First-principles data

MgGa8 (space group I4/mmm) / r²SCAN / calculated bandgap 0.00 eV
(101)-oriented rutile vanadium dioxide surface (space group P4_2/mnm), 11.9 Å film / r²SCAN / mean distance to the closest neighbouring atom 1.793 angstrom / film thickness measured between the outermost atomic centers 11.10 angstrom / shortest interatomic contact 1.665 angstrom
AgPd2Zn (space group P4/mmm) / r2SCAN+SOC / formation energy from the elements -0.38 eV per atom
Cr2InCl6 (space group P-31m), (10-11) surface, 12.7 Å film / GGA-PBEsol / electronic density of states near the Fermi level (within about 0.2 eV) 0.439 states/eV per atom / spin polarization P close to the Fermi level 100 % / maximum site-projected spin moment 3.355 Bohr magnetons
(11-20)-oriented KP2RbZn2 surface (space group P-3m1), 8.1 Å film / DFT-LDA / calculated bandgap 1.30 eV
Cu4InLa (space group F-43m) / r²SCAN / lattice parameter along the a axis 7.362 angstrom
LaZnSi (space group I-4m2), (100) surface, 6.3 Å film / r2SCAN+SOC / vacuum work function 3.34 eV
Br3KTl2 (space group Immm) / HSE / formation energy from the elements -1.30 eV per atom
(100)-oriented orthorhombic silver indium sulfide surface, 7.0 Å film / r2SCAN+D4 / E_vac − E_VBM 6.09 eV
MgPt4Ni4 (space group I4/mmm) / HSE / calculated bandgap 0.00 eV
NbO9Sr3Ti2 (space group P-3m1), O-site N (next to 2 Ti), 1 in 27 / BLYP / electronic density of states near the Fermi level (within about 0.4 eV) 0.170 states/eV per atom
B3Ca4LuO10 (space group Cm), neutral O-site vacancy (site 5 of 6), 36-atom cell / DD-RSH-CAM / calculated width of the largest electronic gap close to EF 5.109 eV / calculated gap between the highest occupied and lowest unoccupied levels 5.109 eV